First-principles data

With r²SCAN, we obtain for a (111)-oriented surface of cubic Mn3Pt intermetallic (Pm-3m, cubic) (6.2-Å-thick slab) a N(E) within ~0.2 eV of EF of 1.009 states/eV per atom, a spin polarisation in the vicinity of the Fermi level of -26.10 % and a highest spin magnetic moment among all atomic sites of 3.659 μ_B.

With GGA-PBEsol, we obtain for the (100) surface of Cs2PtH4 (P42/mnm) (12.2 Å film) a conduction band minimum below the vacuum level of 1.27 eV.

With GGA-PBEsol, we obtain for the (0001) surface of CmCl3 (P63/m) (6.2 Å film) a magnetic moment per atom of 1.75 μB per atom.

With r²SCAN, we obtain for Mn_Sc in tetragonal Sc2CrPt9 intermetallic (P4/mmm, tetragonal) (sublattice concentration 1/4) a substitution energy of 2.46 eV.

Calculations on Va_Hf^{0} in a sheet of Hf2TiTe6 (hafnium titanium telluride) (27-atom supercell) with HSEsol yield an E_vac − EF of 5.54 eV.

With GGA-PBEsol, we obtain for monoclinic NiCr2S4 (nickel chromium sulfide) (C2/m, monoclinic) a cell volume per atom of 14.5 A^3/atom.

Calculations on Ca_Si^{0} (4-fold site) in tetragonal Ca2Pt4CuSi3 (calcium platinum copper silicide) (P-4m2, tetragonal) (relative to the pure elements, supercell of 30 atoms) with r²SCAN yield a defect formation energy of 0.82 eV.

As measured, NiO (R-3m) has an ordered moment of 2 μB (rhombohedral, for Ni, neutron diffraction). With GGA-PBEsol, we obtain for rhombohedral nickel(II) oxide (NiO) (R-3m, rhombohedral) a highest spin magnetic moment among all atomic sites of 1.307 μ_B.

Calculations on monoclinic Sn3Ge2Si (010) (Cm, monoclinic) (8.6-Å-thick slab passivated with hydrogen) with mBEEF (remark: doubtful: it includes the strain energy of another functional's geometry) yield a surface energy γ relative to the bulk crystal and gas-phase H2 of 0.317 J/m^2.

With r²SCAN, we obtain for AgIn4 (I4/m) a computed energy gap of 0.00 eV.

With DFT-LDA, we obtain for Ca2RhN2 (I4/mmm) (remark: doubtful: it includes the strain energy of another functional's geometry) an E_f of -0.81 eV/atom.

Calculations on Hf4Zr2TiN7 (R3m) with HSE yield an E_f of -1.79 eV/atom.